Computed values

| compound | space group | functional | remark | result |
|---|---|---|---|---|
| Ba2InAsS5 | Cmc21 | r2SCAN and r2SCAN+rVV10 | has imaginary modes | ε$_∞$ 6.60; refractive index n 2.57; optical anisotropy Δn 0.431; reflectance R (hν < E$_g$) 0.193; electronic contribution to the polarizability 36.0 Å³ per formula unit; maximum polar-mode LO frequency ω$_{LO}$ 381 cm^-1 |
| Sr$_4$(CN$_2$)N$_2$ | Pnma | DFT-HSE06 | - | ε$_∞$ 4.49; refractive index n 2.12; optical anisotropy Δn 0.091; reflectance R (hν < E$_g$) 0.129; electronic contribution to the polarizability 21.7 Å³ per formula unit |
| MgCd$_4$Se$_5$ | I$\bar{4}$ | r2SCAN and r2SCAN+rVV10 | - | ε$_∞$ 5.87; ε$_{ion}$ 3.13; refractive index n 2.42; optical anisotropy Δn 0.001; reflectance R (hν < E$_g$) 0.173; electronic contribution to the polarizability 41.2 Å³ per formula unit |
| BaBiF6 | P42/mcm | DFT-HSE06 | - | ε$_∞$ 2.49; refractive index n 1.58; optical anisotropy Δn 0.030; reflectance R (hν < E$_g$) 0.050; electronic contribution to the polarizability 11.4 Å³ per formula unit |
| LaCu$_2$O$_4$ | C2/c | DFT-HSE06 | - | ε$_∞$ 5.81; refractive index n 2.41; optical anisotropy Δn 0.544; reflectance R (hν < E$_g$) 0.171; electronic contribution to the polarizability 12.4 Å³ per formula unit |
| chalcopyrite NaPN$_2$ | I$\bar{4}$2d | DFT-r2SCAN | - | ε$_∞$ 3.78; ε$_{ion}$ 5.55; refractive index n 1.94; optical anisotropy Δn 0.015; reflectance R (hν < E$_g$) 0.103; electronic contribution to the polarizability 4.93 Å³ per formula unit |
| Sc2Te3 | R-3 | r2SCAN and r2SCAN+rVV10 | - | ε$_∞$ 12.1; ε$_{ion}$ 10.9; refractive index n 3.48; optical anisotropy Δn 0.041; reflectance R (hν < E$_g$) 0.306; electronic contribution to the polarizability 28.2 Å³ per formula unit |
| Lu$_2$TiO$_5$ | Pnma | DFT-HSE06 | - | ε$_∞$ 3.96; refractive index n 1.99; optical anisotropy Δn 0.024; reflectance R (hν < E$_g$) 0.110; electronic contribution to the polarizability 12.1 Å³ per formula unit |
| PtScTaO$_6$ | P4$_2$nm | DFT-r2SCAN | - | ε$_∞$ 6.10; ε$_{ion}$ 12.6; refractive index n 2.47; optical anisotropy Δn 0.172; reflectance R (hν < E$_g$) 0.179; electronic contribution to the polarizability 15.6 Å³ per formula unit |
| Mg2ZnN2 | I4/mmm | DFT-r2SCAN | - | ε$_∞$ 6.22; ε$_{ion}$ 6.13; refractive index n 2.49; optical anisotropy Δn 0.332; reflectance R (hν < E$_g$) 0.183; electronic contribution to the polarizability 9.00 Å³ per formula unit |
| CsTmCoS$_3$ | Cmcm | r2SCAN+rVV10 and HSE06 | - | ε$_∞$ 4.79; ε$_{ion}$ 5.91; refractive index n 2.19; optical anisotropy Δn 0.342; reflectance R (hν < E$_g$) 0.139; electronic contribution to the polarizability 20.5 Å³ per formula unit |
| RbAuS | Cmcm | DFT-HSE06 | - | ε$_∞$ 4.14; refractive index n 2.04; optical anisotropy Δn 0.450; reflectance R (hν < E$_g$) 0.116; electronic contribution to the polarizability 10.6 Å³ per formula unit |
| Nd$_3$BeCrS$_7$ | P6$_3$ | DFT-HSE06 | - | ε$_∞$ 6.60; refractive index n 2.57; optical anisotropy Δn 0.068; reflectance R (hν < E$_g$) 0.193; electronic contribution to the polarizability 40.0 Å³ per formula unit |
| Mg$_4$TeSe$_3$ | R3m | DFT-HSE06 | - | ε$_∞$ 4.44; refractive index n 2.11; optical anisotropy Δn 0.006; reflectance R (hν < E$_g$) 0.127; electronic contribution to the polarizability 28.3 Å³ per formula unit |
| Tm2O2S | P-3m1 | DFT-HSE06 | - | ε$_∞$ 4.55; refractive index n 2.13; optical anisotropy Δn 0.014; reflectance R (hν < E$_g$) 0.131; electronic contribution to the polarizability 10.0 Å³ per formula unit |
| Ba2PrRuO6 | C2/m | r2SCAN and HSE06 | - | ε$_∞$ 5.04; ε$_{ion}$ 22.4; refractive index n 2.25; optical anisotropy Δn 0.012; reflectance R (hν < E$_g$) 0.147; electronic contribution to the polarizability 21.3 Å³ per formula unit |